We ran B3LYP-D4/C-PCM on the second transition state in the aqueous cleavage of the Ge-N bond of GeF3-NHGe(OH)3 (a cluster model of the oxidised surface of a nitride of Ge) by F⁻ (3 further explicit waters, etchant at 1 mol/L, associative path; at this point: Ge-O forms) and found that its length of the Ge–N bond to the leaving group is 1.825 Å, its imaginary-mode frequency ν<sub>i</sub> (magnitude) is 89 cm-1, its Ge···O distance for the bond being formed is 2.957 Å and its attack angle relative to the bond to the leaving group is 79 °. When the fourth intermediate in the aqueous cleavage of the Ge-N bond of GeF3-NHGe(OH)3 (a cluster model of the oxidised surface of a nitride of Ge) by HF (3 further explicit waters, etchant at 1 mol/L, associative path; at this point: adduct) is calculated with B3LYP-D4/C-PCM, the length of the Ge–N bond to the leaving group is 2.064 Å, the new Ge–O bond length is 1.866 Å and the angle subtended at the central atom by the added group and the leaving group is 89 °. When GeF<sub>3</sub>-NHGe(OH)<sub>3</sub> dissolved in water (reactant, before attack at the bond written as a dash) is calculated with B3LYP-D4/C-PCM, the length of the Ge–N bond to the leaving group is 1.775 Å.